Task: estimate the harmonic transition-state theory on r²SCAN+rVV10//rev-vdW-DF2 result for the cleavage of H2O* into OH* and H* on the (0001) face of ruthenium predosed with 1.9 chd per square nanometre (1.59 nm² cell, chd: 1,3-cyclohexadiene) (remark: the same calculation in rev-vdW-DF2 missed its lab check on clean surfaces' barriers).
Answer: base-10 logarithm of the forward reaction rate constant in s⁻¹ at 200 °C 7.8, base-10 logarithm of the forward reaction rate constant in s⁻¹ at 300 °C 8.7, base-10 logarithm of the forward reaction rate constant in s⁻¹ at 400 °C 9.3 and log10 k_b (s⁻¹ per site, unit coverages) at 300 °C 2.7

Task: estimate the harmonic transition-state theory on r²SCAN+rVV10//rev-vdW-DF2 result for MoO2(ads) → MoO(ads) + O(ads) on Si-terminated Mo5Si3(110) (remark: the same calculation in rev-vdW-DF2 missed its lab check on barriers; the saddle has no imaginary mode on a rigid slab).
Answer: base-10 logarithm of the forward reaction rate constant in s⁻¹ at 200 °C 8.7, base-10 logarithm of the forward reaction rate constant in s⁻¹ at 300 °C 9.4, base-10 logarithm of the forward reaction rate constant in s⁻¹ at 400 °C 9.9 and log10 k_b (s⁻¹ per site, unit coverages) at 300 °C 7.6

Task: estimate the harmonic transition-state theory on rev-vdW-DF2 result for the reaction chd* → cyclo[CH2CHCHCHCHCH]* + H* on Mo(110) precovered with 2.3 (EtCp) per nm² (1.75 nm² cell, chd: 1,3-cyclohexadiene) (remark: this method missed its lab check on clean surfaces' barriers; may be too fast, as any rise to the separated fragments isn't counted).
Answer: base-10 logarithm of the forward reaction rate constant in s⁻¹ at 200 °C 12.4, base-10 logarithm of the forward reaction rate constant in s⁻¹ at 300 °C 12.6 and base-10 logarithm of the forward reaction rate constant in s⁻¹ at 400 °C 12.7

Q: What does harmonic transition-state theory on r²SCAN+rVV10//rev-vdW-DF2 give for the reaction Pt(Cp)* → Pt(cyclo[CCHCHCHCH])* + H* on Pt(111) (remark: the same calculation in rev-vdW-DF2 missed its lab check on barriers; the barrier may be too low, as DFT didn't follow the whole path)?
A: The base-10 logarithm of the forward reaction rate constant in s⁻¹ at 200 °C is 8.3, the base-10 logarithm of the forward reaction rate constant in s⁻¹ at 300 °C is 8.9 and the base-10 logarithm of the forward reaction rate constant in s⁻¹ at 400 °C is 9.3.

Q: What does harmonic transition-state theory on rev-vdW-DF2 give for HCl(ads) → Cl(ads) + H(ads) on IrSi(011) (Si termination, axes b < a < c) with 10.2 P nm⁻² preadsorbed (in-plane cell area 1.57 nm²) (remark: this method missed its lab check on clean surfaces' barriers; the surface itself rearranges)?
A: The base-10 logarithm of the forward reaction rate constant in s⁻¹ at 200 °C is 7.4, the base-10 logarithm of the forward reaction rate constant in s⁻¹ at 300 °C is 8.2, the base-10 logarithm of the forward reaction rate constant in s⁻¹ at 400 °C is 8.8 and the log10 of the reaction probability per incident gas molecule at 300 °C is -4.0.

Q: What does harmonic transition-state theory on optB88-vdW//rev-vdW-DF2 give for CF4(ads) → CF3(ads) + F(ads) on the W(110) surface (remark: the same calculation in rev-vdW-DF2 missed its lab check on barriers)?
A: The base-10 logarithm of the forward reaction rate constant in s⁻¹ at 200 °C is 1.4, the base-10 logarithm of the forward reaction rate constant in s⁻¹ at 300 °C is 3.4, the base-10 logarithm of the forward reaction rate constant in s⁻¹ at 400 °C is 4.9, the log10 k_b (s⁻¹ per site, unit coverages) at 300 °C is -11.8 and the log10 of the reaction probability per incident gas molecule at 300 °C is -9.6.

Task: estimate the harmonic transition-state theory on r²SCAN+rVV10//rev-vdW-DF2 result for the reaction IrCp(CO)2* → Ir(cyclo[CCHCHCHCH])(CO)2* + H* on Ir(111) (remark: the same calculation in rev-vdW-DF2 missed its lab check on barriers; an adsorbate's ring lies on the surface, and has nearly left its metal).
Answer: base-10 logarithm of the forward reaction rate constant in s⁻¹ at 200 °C 7.9, base-10 logarithm of the forward reaction rate constant in s⁻¹ at 300 °C 8.9, base-10 logarithm of the forward reaction rate constant in s⁻¹ at 400 °C 9.6 and log10 k_b (s⁻¹ per site, unit coverages) at 300 °C 3.5

Task: estimate the harmonic transition-state theory on optB88-vdW//rev-vdW-DF2 result for the reaction Cu(hfac)(cod)* → Cu(CF3C(O)CC(CF3)O)(cod)* + H* on Al-terminated θ-CuAl2(001) precovered with 13.7 H per nm² (1.83 nm² cell, cod: 1,5-cyclooctadiene, hfac: hexafluoroacetylacetonate) (remark: the same calculation in rev-vdW-DF2 missed its lab check on clean surfaces' barriers; the surface itself rearranges; the layer rearranges into a higher form than its reference, and a lower one may exist; an adsorbed state may be short-lived; it may split as it lands; may include a further rebuilding of the surface; may be too fast, as any rise to the separated fragments isn't counted).
Answer: base-10 logarithm of the forward reaction rate constant in s⁻¹ at 200 °C -17.3, base-10 logarithm of the forward reaction rate constant in s⁻¹ at 300 °C -12.1 and base-10 logarithm of the forward reaction rate constant in s⁻¹ at 400 °C -8.4

Task: estimate the harmonic transition-state theory on rev-vdW-DF2 result for the reaction RuCl4* + AlCl2* → AlCl3* + RuCl3* on the Al/Ru-terminated RuAl(110) surface (remark: this method missed its lab check on barriers; close to its periodic image, so may depend on the cell's size; the saddle is only one stage's, and another may be higher; DFT didn't follow the whole path).
Answer: log10 k_fwd (s⁻¹ per site, unit coverages) at 200 °C 5.0, log10 k_fwd (s⁻¹ per site, unit coverages) at 300 °C 6.4, log10 k_fwd (s⁻¹ per site, unit coverages) at 400 °C 7.5 and log10 k_b (s⁻¹ per site, unit coverages) at 300 °C 8.4

Q: What does harmonic transition-state theory on RPBE//rev-vdW-DF2 give for the reaction SiH3Cl* → SiH2Cl* + H* on Si-terminated PtSi(011) (axes b < a < c) precovered with 4.4 PF3 per nm² (1.58 nm² cell) (remark: the layer rearranges into a lower form than its reference; the layer has a lower arrangement that the search missed; counts from the reactant's rearranged layer; the search may have missed a lower arrangement of the layer; the reactant is unbound in this method, so this means little)?
A: The base-10 logarithm of the forward reaction rate constant in s⁻¹ at 200 °C is 7.6, the base-10 logarithm of the forward reaction rate constant in s⁻¹ at 300 °C is 8.2 and the base-10 logarithm of the forward reaction rate constant in s⁻¹ at 400 °C is 8.6.

Q: What does harmonic transition-state theory on RPBE//rev-vdW-DF2 give for Al–F bond scission on Al-terminated NiAl(100) (*Al(CH3CH(CH2)CH3)F2 → *Al(CH3CH(CH2)CH3)F + *F)?
A: The base-10 logarithm of the forward reaction rate constant in s⁻¹ at 200 °C is 10.1, the base-10 logarithm of the forward reaction rate constant in s⁻¹ at 300 °C is 10.7, the base-10 logarithm of the forward reaction rate constant in s⁻¹ at 400 °C is 11.0, the log10 k_b (s⁻¹ per site, unit coverages) at 300 °C is 9.3 and the log10 of the reaction probability per incident gas molecule at 300 °C is 0.0.

Task: estimate the harmonic transition-state theory on optB88-vdW//rev-vdW-DF2 result for the reaction Ni(dmap)2* → Ni(CH3N(CH3)CHCH(CH3)O)(dmap)* + H* on Ni/Si-terminated NiSi(111) (dmap: 1-dimethylamino-2-propoxide) (remark: the same calculation in rev-vdW-DF2 missed its lab check on barriers; the barrier may be far too high, as the path may not begin at the reactant's lowest pose).
Answer: base-10 logarithm of the forward reaction rate constant in s⁻¹ at 200 °C -9.8, base-10 logarithm of the forward reaction rate constant in s⁻¹ at 300 °C -5.9, base-10 logarithm of the forward reaction rate constant in s⁻¹ at 400 °C -3.2 and log10 k_b (s⁻¹ per site, unit coverages) at 300 °C -3.4

Task: estimate the harmonic transition-state theory on optB88-vdW//rev-vdW-DF2 result for the elementary step TaBr5(ads) + H(ads) → TaBr4(ads) + HBr(ads) on Si-terminated TaSi2(10-12) at a precoverage of 13.8 H nm⁻² (in-plane cell area 1.53 nm²) (remark: the same calculation in rev-vdW-DF2 missed its lab check on clean surfaces' barriers; it may split as it lands; the surface itself rearranges; the barrier may be too high, as the path starts above the reactants' lowest state; the layer rearranges into a higher form than its reference, and a lower one may exist; may be too fast, as any rise to the separated fragments isn't counted).
Answer: log10 k_fwd (s⁻¹ per site, unit coverages) at 200 °C -2.9, log10 k_fwd (s⁻¹ per site, unit coverages) at 300 °C 0.0 and log10 k_fwd (s⁻¹ per site, unit coverages) at 400 °C 2.0

Task: estimate the harmonic transition-state theory on rev-vdW-DF2 result for the reaction Ni(dmap)* → Ni(CH3N(CH3)CH2C(CH3)O)* + H* on Al-terminated Ni2Al3(10-11) (dmap: 1-dimethylamino-2-propoxide) (remark: this method missed its lab check on barriers).
Answer: base-10 logarithm of the forward reaction rate constant in s⁻¹ at 200 °C -0.5, base-10 logarithm of the forward reaction rate constant in s⁻¹ at 300 °C 1.9, base-10 logarithm of the forward reaction rate constant in s⁻¹ at 400 °C 3.7 and log10 k_b (s⁻¹ per site, unit coverages) at 300 °C 4.3

Q: What does harmonic transition-state theory on optB88-vdW//rev-vdW-DF2 give for the loss of one H atom from adsorbed CH3CH(CH3)OH to the Rh(111) surface, leaving CH3CH(CH3)O* and H*, at a CH2CHCH2 precoverage of 3.0 per nm² (in-plane cell area 1.01 nm²) (remark: the same calculation in rev-vdW-DF2 missed its lab check on clean surfaces' barriers; may be too fast, as any rise to the separated fragments isn't counted)?
A: The base-10 logarithm of the forward reaction rate constant in s⁻¹ at 200 °C is 5.3, the base-10 logarithm of the forward reaction rate constant in s⁻¹ at 300 °C is 6.4 and the base-10 logarithm of the forward reaction rate constant in s⁻¹ at 400 °C is 7.2.

Task: estimate the harmonic transition-state theory on RPBE//rev-vdW-DF2 result for Ti(CH3)Cl3(ads) → Ti(CH2)Cl3(ads) + H(ads) on Al-terminated Al3Ti(110), C2H5-precovered at 5.7 nm⁻² (in-plane cell area 1.4 nm²) (remark: an adsorbed state may be short-lived; the layer rearranges into a higher form than its reference, and a lower one may exist; a lower path may have been missed; may be too fast, as any rise to the separated fragments isn't counted; the reactant is unbound in this method, so this means little).
Answer: base-10 logarithm of the forward reaction rate constant in s⁻¹ at 200 °C -22.3, base-10 logarithm of the forward reaction rate constant in s⁻¹ at 300 °C -16.3 and base-10 logarithm of the forward reaction rate constant in s⁻¹ at 400 °C -12.1

Q: What does harmonic transition-state theory on optB88-vdW//rev-vdW-DF2 give for the reaction Hf(NH)Br4* → HfBr4* + NH* on Hf/N-terminated HfN(100) (remark: the same calculation in rev-vdW-DF2 missed its lab check on barriers; the saddle has no imaginary mode on a rigid slab; the barrier may be too low, as DFT didn't follow the whole path)?
A: The base-10 logarithm of the forward reaction rate constant in s⁻¹ at 200 °C is -8.7, the base-10 logarithm of the forward reaction rate constant in s⁻¹ at 300 °C is -5.0, the base-10 logarithm of the forward reaction rate constant in s⁻¹ at 400 °C is -2.5 and the log10 k_b (s⁻¹ per site, unit coverages) at 300 °C is 2.9.

Task: estimate the harmonic transition-state theory on rev-vdW-DF2 result for the reaction Si2H6* → 2 SiH3* on Co/Si-terminated CoSi(100) precovered with 3.4 CO per nm² (1.17 nm² cell) (remark: this method missed its lab check on clean surfaces' barriers; it may split as it lands).
Answer: base-10 logarithm of the forward reaction rate constant in s⁻¹ at 200 °C 6.3, base-10 logarithm of the forward reaction rate constant in s⁻¹ at 300 °C 7.3 and base-10 logarithm of the forward reaction rate constant in s⁻¹ at 400 °C 8.0

Q: What does harmonic transition-state theory on r²SCAN+rVV10//rev-vdW-DF2 give for the reaction Sc(N(CH3)2)3* + H* → Sc(N(CH3)2)2* + HN(CH3)2* on Al/Sc-terminated Al3Sc(111) precovered with 10.3 H per nm² (in-plane cell area 2.03 nm²) (remark: the same calculation in rev-vdW-DF2 missed its lab check on clean surfaces' barriers; the surface itself rearranges; the barrier may be too low, as DFT didn't follow the whole path; DFT didn't follow the whole path; may be too fast, as any rise to the separated fragments isn't counted)?
A: The log10 k_fwd (s⁻¹ per site, unit coverages) at 200 °C is 3.4, the log10 k_fwd (s⁻¹ per site, unit coverages) at 300 °C is 5.1 and the log10 k_fwd (s⁻¹ per site, unit coverages) at 400 °C is 6.3.

Task: estimate the harmonic transition-state theory on optB88-vdW//rev-vdW-DF2 result for Ta(CH3)3(NH2)Cl2* dissociation into Ta(CH3)3Cl2* + NH2* on the nitrogen-terminated (10-11) surface of ε-TaN (remark: the same calculation in rev-vdW-DF2 missed its lab check on barriers; a bond is so stretched that an adsorbate may be little more than its pieces; a pose with a barely broken bond is lower; the barrier may be too low, as DFT didn't follow the whole path).
Answer: base-10 logarithm of the forward reaction rate constant in s⁻¹ at 200 °C 12.1, base-10 logarithm of the forward reaction rate constant in s⁻¹ at 300 °C 12.3 and base-10 logarithm of the forward reaction rate constant in s⁻¹ at 400 °C 12.4

Task: estimate the harmonic transition-state theory on rev-vdW-DF2 result for the elementary step CH2OH* → CHOH* + H* on the Si-terminated (210) surface of HfSi (cell with b < c < a) (remark: this method missed its lab check on barriers).
Answer: base-10 logarithm of the forward reaction rate constant in s⁻¹ at 200 °C 6.1, base-10 logarithm of the forward reaction rate constant in s⁻¹ at 300 °C 7.3, base-10 logarithm of the forward reaction rate constant in s⁻¹ at 400 °C 8.2 and log10 k_b (s⁻¹ per site, unit coverages) at 300 °C 5.8

Task: estimate the harmonic transition-state theory on RPBE//rev-vdW-DF2 result for SiH3Cl(ads) → SiH2Cl(ads) + H(ads) on Si-terminated CoSi2(111), acac-precovered at 3.4 nm⁻² (1.49 nm² cell, acac: acetylacetonate) (remark: the layer has a lower arrangement that the search missed; a lower path, on which other bonds change too, may exist; a lower path may have been missed; DFT didn't follow the whole path; the reactant is unbound in this method, so this means little).
Answer: base-10 logarithm of the forward reaction rate constant in s⁻¹ at 200 °C -9.6, base-10 logarithm of the forward reaction rate constant in s⁻¹ at 300 °C -6.0 and base-10 logarithm of the forward reaction rate constant in s⁻¹ at 400 °C -3.5

Q: What does harmonic transition-state theory on RPBE//rev-vdW-DF2 give for Al(C2H5)3(ads) → Al(C2H5)2(ads) + C2H5(ads) on RhAl(110) (Al/Rh termination, Al precoverage 15.8 nm⁻²) (in-plane cell area 1.01 nm²) (remark: the surface itself rearranges; may be too fast, as any rise to the separated fragments isn't counted)?
A: The base-10 logarithm of the forward reaction rate constant in s⁻¹ at 200 °C is 13.0, the base-10 logarithm of the forward reaction rate constant in s⁻¹ at 300 °C is 13.0, the base-10 logarithm of the forward reaction rate constant in s⁻¹ at 400 °C is 13.0 and the log10 of the reaction probability per incident gas molecule at 300 °C is -4.7.

Task: estimate the harmonic transition-state theory on rev-vdW-DF2 result for the surface reaction SiH3N(CH3)2(ad) → SiH2N(CH3)2(ad) + H(ad) on the Si termination of C54-TiSi2(111) in the presence of 13.2 preadsorbed F atoms per nm² (in-plane cell area 1.36 nm²) (remark: this method missed its lab check on clean surfaces' barriers; the surface itself rearranges; the layer rearranges into a lower form than its reference; it may split as it lands; the layer has a lower arrangement that the search missed; the barrier may be too high, as the path starts above the reactants' lowest state; counts from the reactant's rearranged layer; the top may be too high, as its layer is in a higher form than the reactant's; the search may have missed a lower arrangement of the layer; may include a further rebuilding of the surface; the layer is metastable; may be too fast, as any rise to the separated fragments isn't counted).
Answer: base-10 logarithm of the forward reaction rate constant in s⁻¹ at 200 °C 1.2, base-10 logarithm of the forward reaction rate constant in s⁻¹ at 300 °C 3.5 and base-10 logarithm of the forward reaction rate constant in s⁻¹ at 400 °C 5.1